Calculated properties

1. BiF3 [Cmcm]: PBEsol+D3(BJ) lowest optical phonon at the zone centre (negative if imaginary) 49.69 cm⁻¹